Simulation summary

According to PBEsol ΔSCF on r2SCAN geometries, the sulfur-scandium pair (S_O–Sc_Hf) in baddeleyite-type HfO2 (charge +3, on the O site with 3 Hf at 2.04 to 2.14 Å, atom: O with 1 S at 1.64 Å, 2 Hf at 2.15 to 2.32 Å and 1 Sc at 2.39 Å, 1.6 Å from the defect) (remark: such values missed their lab check) has an O 1s BE shift referenced to the same crystallographic site in the pristine host of 2.39 eV and an O 1s core-level shift with respect to the site-averaged pristine bulk value of 2.15 eV.

According to r2SCAN ΔSCF, an O atom (neighbours Ga at 1.80 Å (which has 4 O), Ga at 1.87 Å (4 O), In at 2.13 Å (6 O); 2.96 Å from the defect) at an O vacancy holding one H (charge +1; as H on metal; the missing O was bonded to 1 Ga and 3 Zn; nearest metals Zn at 1.8 Å, Zn at 1.8 Å, Zn at 2.2 Å, Ga at 2.7 Å and Zn at 3.3 Å) in amorphous oxide with a metal composition of In:Ga:Zn = 1:1:2 (remark: not checked against measurements; a learned potential made the glass; without the cell's charged background, about 0.2 eV higher per unit of positive charge) has a ΔEB(O 1s) with respect to the pristine-film O average of 0.88 eV.

According to HSE06 ΔSCF, an added O atom (bonded to 1 O at 1.43 Å and 1 Si at 1.65 Å with an angle of 107°; 1.6 Å into the amorphous SiO2 from the interface) at interstitial O (charge 0; 1.6 Å into the amorphous SiO2 from the interface) in a stack of amorphous SiO2 on an amorphous InGaZnO4 substrate (remark: atoms' shifts narrowly missed their lab check; one small model of the interface; includes this model's interface dipole) has an O 1s CLS vs. mean BE inside defect-free a-InGaZnO4 of 2.86 eV.

At the r2SCAN ΔSCF on HSE06 geometries level, an O atom (bonded to 2 Hf at 2.00 to 2.01 Å and 1 La at 2.32 Å; 4.9 Å from the defect's centre; 2.3 Å into the amorphous HfO2 from the SiO2/HfO2 interface nearest the channel's upper face) at an O vacancy with added H (charge +1; at the SiO2/HfO2 interface nearest the channel's upper face) in a stack of La-doped HfO2/SiO2/Si(001) (remark: atoms' shifts narrowly missed their lab check; one small model of the interface; includes a wider rearrangement of the stack; atoms move off their sites; includes this model's interface dipole) shows an O 1s core-level shift relative to the mean binding energy inside the defect-free amorphous SiO2 on the channel's upper face of -2.38 eV.

At the r2SCAN ΔSCF level, F on O's site next to interstitial H in alpha-SnO (space group P4/nmm) (charge 0, atom: O with 4 Sn at 2.20 to 2.30 Å and 1 F at 2.80 Å, 2.6 Å from the defect) (remark: such values missed their lab check) shows an O 1s core-electron binding energy shift (ΔCEBE) relative to the pristine lattice of 0.01 eV, an initial-state term of ΔEB(O 1s) (defective minus perfect crystal) of 0.10 eV and a final-state relaxation contribution to the O 1s BE shift from the perfect-lattice value of -0.09 eV.

According to HSE06 ΔSCF on r2SCAN geometries, a hydroxyl's O at interstitial H (charge -1; with two electrons trapped on metals) in amorphous ternary oxide containing gallium and zinc in a mole ratio of 1 to 5 (remark: a learned potential made the glass; without the cell's charged background, about 0.2 eV higher per unit of positive charge; some sites may ionize in a larger cell; most sites include a lasting rearrangement of the glass; most sites are probably less stable than at charge +1) has an O 1s core-level shift (CLS) averaged over 30 sites and referenced to the mean O binding energy in the defect-free film of 1.11 eV, a shift in O 1s core-electron binding energy (ΔCEBE) from the O average of the film without defects, minimum of 30 sites of 0.41 eV, a highest of 30 site-resolved oxygen 1s binding-energy shifts, with the oxygen mean in the defect-free film taken as zero of 2.02 eV, a ΔBE(O 1s) vs. the defect-free film's O mean, avg. of the 5 sites bonded to 1 Ga + 1 Zn of 1.09 eV, a ΔBE(O 1s) vs. the defect-free film's O mean, avg. of the 3 sites bonded to 1 Ga + 2 Zn of 1.46 eV and an O 1s XPS binding-energy shift from the element's average in the defect-free film (mean over the 20 sites 3-fold coordinated by Zn) of 1.12 eV.

At the PBEsol ΔSCF on r2SCAN+rVV10 geometries level, a surface O atom (bonded to 3 La, and to Al of the adsorbate; 0.8 Å below the adsorbate-free surface's top heavy atom) beside the adsorbed product of the step O-AlEt2* + H2O → O-AlEt(OH)* + C2H6 (earlier: AlEt3 monomer binds at O-H and loses Et as C2H6) on hydroxylated hexagonal La2O3(0001) (10.0 OH/nm²) (coverage 0.83 per nm²) (remark: its lab check passed, but had no case like this; one of several forms of this termination; the surface is metastable, as it has a lower form; the substrate's O line converged slowly; the product may have lower forms; a little less sure, as it converged slowly) shows an O 1s binding energy shift relative to the substrate peak of 0.70 eV.

At the PBEsol ΔSCF on r2SCAN geometries level, the oxygen-silicon pair (O_N–Si_B) in hexagonal BN (at the measured lattice, charge 0, atom: O with 2 B at 1.44 Å and 1 Si at 1.91 Å, part of the defect) (remark: such values missed their lab check) shows an O 1s core-level binding energy shift relative to substitutional O on the N site in charge state +1 of -2.59 eV.

At the r2SCAN ΔSCF on r2SCAN+rVV10 geometries level, an O atom (bonded to C and Al; accepting an H bond from N) of intact adsorbed AlMe2(OiPr) on TiN(111), with a full layer of NH in the places of the next N (coverage 1.08 per nm²) (remark: not checked against measurements; an idealized termination; the hole is probably overscreened in this small cell) shows a core-level O 1s binding-energy shift (relative to O bonded to C and Al in gaseous AlMe2(OiPr), after adding the adsorbate-free surface's work function) of -3.04 eV and a final-state (screening) part of the O 1s shift (relative to O bonded to C and Al in gaseous AlMe2(OiPr), after adding the adsorbate-free surface's work function) of -1.55 eV.

At the LAK ΔSCF on r2SCAN geometries level, an O atom (neighbours In at 2.05 Å (which has 5 O), In at 2.08 Å (5 O), In at 2.12 Å (6 O)) in amorphous In-Ga oxide (In:Ga = 3:1) (defect-free, quenched sample 5) (remark: not checked against measurements; a learned potential made the glass) shows a ΔEB(O 1s) with respect to the pristine-film O average of -0.24 eV.

At the r2SCAN ΔSCF on HSE06 geometries level, an O atom (bonded to 3 Al at 1.78 to 1.89 Å; 2.9 Å from the defect's centre; 5.3 Å into the amorphous Al2O3 from the other interface) at an O vacancy with added Cl (charge +1; 5.2 Å into the amorphous Al2O3 from the interface) in a stack of amorphous Al2O3 on amorphous InGaZnO4 (remark: atoms' shifts narrowly missed their lab check; one small model of the interface) shows an O 1s CLS vs. mean BE inside defect-free a-Al2O3 of 0.78 eV.

According to HSE06 ΔSCF on r2SCAN geometries, an O atom (neighbours Ga at 1.90 Å (which has 4 O), In at 2.28 Å (5 O), In at 2.34 Å (6 O), In at 2.35 Å (5 O); 2.48 Å from the defect) at an O vacancy (charge 0; the missing O was bonded to 4 In; nearest metals In at 1.7 Å, In at 2.1 Å, In at 2.1 Å, In at 2.3 Å and Ga at 3.3 Å) in amorphous oxide with a metal composition of In:Ga:Zn = 3:2:1 (remark: not checked against measurements; a learned potential made the glass) has a ΔEB(O 1s) with respect to the pristine-film O average of -0.28 eV.

At the LAK ΔSCF on r2SCAN geometries level, an O atom (neighbours Ga at 1.85 Å (which has 5 O), Ga at 1.88 Å (5 O), Ga at 1.94 Å (4 O); 2.62 Å from the defect) at an O vacancy (charge 0; the missing O was bonded to 3 Ga; nearest metals Ga at 1.5 Å, Ga at 1.6 Å, Ga at 2.1 Å, Ga at 3.3 Å and Ga at 3.4 Å) in amorphous ternary oxide containing indium and gallium in a mole ratio of 1 to 5 (remark: not checked against measurements; a learned potential made the glass) shows a ΔEB(O 1s) with respect to the pristine-film O average of 0.34 eV.

At the LAK ΔSCF on r2SCAN geometries level, an O atom (neighbours Ga at 1.81 Å (which has 4 O), Zn at 1.91 Å (4 O), Zn at 1.96 Å (4 O); 2.28 Å from the defect) at an O vacancy (charge +2; the missing O was bonded to 2 Ga and 1 Zn; nearest metals Ga at 2.0 Å, Ga at 2.1 Å, Zn at 2.1 Å, Ga at 2.2 Å and Ga at 3.2 Å) in amorphous ternary oxide containing gallium and zinc in a mole ratio of 1 to 1 (remark: not checked against measurements; a learned potential made the glass; includes a lasting rearrangement of the glass; without the cell's charged background, about 0.2 eV higher per unit of positive charge) shows a ΔEB(O 1s) with respect to the pristine-film O average of -0.34 eV.

At the HSE06 ΔSCF on r2SCAN geometries level, silver replacing zirconium in m-ZrO2 (charge +1, atom: O with 3 Zr at 2.07 to 2.14 Å, 2.8 Å from the defect) (remark: such values missed their lab check; metastable, as the same atoms form a lower defect; the ground state's spin is unsure) shows an O 1s BE shift referenced to the same crystallographic site in the pristine host of -0.49 eV and an O 1s core-level shift with respect to the site-averaged pristine bulk value of -0.24 eV.

According to r2SCAN ΔSCF, an O atom (bonded to 1 Ti at 1.98 Å and 2 Hf at 2.12 Å; 2.4 Å from the defect's centre; 1.9 Å into the monoclinic HfO2(010) from the electrode's outer plane) at an O vacancy (4.1 Å into the monoclinic HfO2(010) from the electrode's outer plane) in a stack of m-HfO2(010) with TiN(001) top and bottom electrodes and 7.5 additional O atoms per nm² (remark: atoms' shifts narrowly missed their lab check; one small model of the interface; includes a wider rearrangement of the stack; atoms move off their sites; the defect has rebonded away from its first site; a lower structure may be missing; the shift's zero is unsure by a few tenths of an eV) has an O 1s binding energy shift referenced to the average in defect-free monoclinic HfO2(010) at 3–5.5 Å from the metal of -0.19 eV.